- Rb3CoH6 (Fm-3m): LAK formation energy per atom -0.3 eV per atom
- BaCuTe2 (barium copper telluride) (P4/nmm): PET-MAD-S 1.6 (machine-learned potential) formation energy per atom -1.1 eV per atom
- ZrAgF6 (zirconium silver fluoride) (Fm-3m): GGA-PBEsol cell volume per atom 18 Å³ per atom
- ordered Cd0.6Mg0.4S0.6Te0.4 (I-4m2): GGA-PBEsol crystallographic density Dx 4.437 g/cc, ⟨dNN⟩ 2.572 Å, a-axis length 4.301 Å, length of lattice vector c 29.83 Å, Mg-site bond length averaged over the 4 nearest neighbours 2.618 Å